formula & symmetry & experiment & method & result \\
\hline
orthorhombic BiSnIn & Pnma & - & PBEsol & mass per unit volume 8.55 g/cm3; formation energy with respect to competing phases 44 meV/atom; density of states at the Fermi energy 0.50 per eV per atom \\
tetragonal Ca5Si2Sb & I4/mcm & - & r2SCAN & mass per unit volume 2.82 g/cm3; formation energy with respect to competing phases -31 meV/atom; E_coh per atom 3.59 eV/atom; density of states at the Fermi energy 0.07 per eV per atom \\
AgFeMo2O8 & P2/c & - & r²SCAN+U & mass per unit volume 5.64 g/cm3; formation energy with respect to competing phases -7 meV/atom \\
orthorhombic AuLaO3 & Pbcm & - & r2SCAN & mass per unit volume 8.43 g/cm3; formation energy with respect to competing phases -58 meV/atom; E_coh per atom 5.27 eV/atom \\
MgAu2Ga2 & Pmmn & - & r²SCAN+rVV10 & mass per unit volume 10.22 g/cm3; E_coh per atom 3.44 eV/atom; density of states at the Fermi energy 0.259 per eV per atom \\
rock-salt potassium bromide & - & density = 2.75 g/cm³ (rocksalt), cohesive energy = 3.05 eV per atom & r²SCAN+rVV10 & mass per unit volume 2.83 g/cm3; formation energy with respect to competing phases -303 meV/atom; E_coh per atom 3.18 eV/atom \\
tetragonal copper aluminium ditelluride & I-42d & density = 5.5 g/cm³ (chalcopyrite) & r2SCAN & mass per unit volume 5.24 g/cm3; formation energy with respect to competing phases -35 meV/atom; E_coh per atom 3.43 eV/atom \\
Co2MnGe & Fm-3m & - & r2SCAN & mass per unit volume 8.87 g/cm3; formation energy with respect to competing phases -44 meV/atom; E_coh per atom 4.41 eV/atom; density of states at the Fermi energy 0.31 per eV per atom \\
PrAlO3 & R-3c & - & r2SCAN & mass per unit volume 6.67 g/cm3; formation energy with respect to competing phases -98 meV/atom \\
orthorhombic Th5GeSe4 & Immm & - & r2SCAN & mass per unit volume 9.63 g/cm3; formation energy with respect to competing phases 5 meV/atom; E_coh per atom 5.97 eV/atom; density of states at the Fermi energy 0.64 per eV per atom \\
triclinic TiSbO4 & P-1 & - & r2SCAN & mass per unit volume 5.55 g/cm3; formation energy with respect to competing phases 63 meV/atom; E_coh per atom 5.45 eV/atom \\
orthorhombic Ti3B3N & Cmcm & - & r²SCAN+rVV10 & mass per unit volume 4.81 g/cm3; formation energy with respect to competing phases 19 meV/atom; E_coh per atom 6.81 eV/atom; density of states at the Fermi energy 0.28 per eV per atom \\
hexagonal PdTi3C2 & P63/mmc & - & r2SCAN & mass per unit volume 6.24 g/cm3; formation energy with respect to competing phases 25 meV/atom; E_coh per atom 6.43 eV/atom; density of states at the Fermi energy 0.73 per eV per atom \\
rhombohedral lead metagermanate & R-3 & PbGeO3 (phase not stated): density = 6.54 g/cm³ (single crystal) & r²SCAN+rVV10 & mass per unit volume 7.25 g/cm3; formation energy with respect to competing phases -16 meV/atom; E_coh per atom 4.83 eV/atom \\
Na2Pt3Ge & R-3m & - & r2SCAN & mass per unit volume 11.29 g/cm3; formation energy with respect to competing phases -55 meV/atom; E_coh per atom 4.39 eV/atom; density of states at the Fermi energy 0.28 per eV per atom \\
Ti5Si3C & P63/mcm & - & r2SCAN & mass per unit volume 4.50 g/cm3; formation energy with respect to competing phases -9 meV/atom; E_coh per atom 5.87 eV/atom; density of states at the Fermi energy 0.56 per eV per atom \\